DFT results

| Formula | Space group | Case | Theory | Remark | ΔE_sub [eV] |
|---|---|---|---|---|---|
| AlSb | P3m1, trigonal | substitutional Zn impurity at the Al site (Zn_Al), 1 in 18 | MACE-MPA-0 (machine-learned potential) | - | 0.22 |
| elpasolite Cs2LiYCl6 | Fm-3m | Tl substituting for Cs, 1 in 8 | LDA | - | 2.89 |
| La2O2Se | P-3m1, trigonal | substitutional Hf impurity at the La site (Hf_La), 1 in 12 | r2SCAN | doubtful: it includes the strain energy of another functional's geometry | 2.37 |
| ordered Ge0.4Si0.6 | P-1, triclinic | substitutional In impurity at the Ge site (In_Ge) (next to 2 Ge and 2 Si), 1 in 16 | PBE | doubtful | 0.89 |
| WMoO2S2 | P-6m2 | Al substituting for Mo, under -1% of biaxial strain in the (0001) plane (on the ordered crystal's own axes), 1 in 4 | r2SCAN | doubtful: it includes the strain energy of another functional's geometry | 1.14 |
| HfTiO4 | P21/m | P substituting for O (next to 1 Ti), 1 in 32 | PBEsol | doubtful | 6.49 |
| Ga3InSe3S | P3m1, trigonal | substitutional Sn impurity at the In site (Sn_In), 1 in 4 | r2SCAN | doubtful: it includes the strain energy of another functional's geometry | 1.50 |
| In3NPAs | P3m1, trigonal | substitutional Se impurity at the P site (Se_P), 1 in 4 | AM05 | doubtful: it includes the strain energy of another functional's geometry | -0.56 |